First-principles data

We ran GW (G0W0@PBE) on LaYCN2O2 [#156] (at 20 GPa) and found that its computed bandgap is 5.0 eV.